First-principles data

Na2YLaTe4 (sodium yttrium lanthanum telluride) (space group P2/m); vdW-DF-C09; direction-averaged hole mass mh (harmonic mean): 0.401 mₑ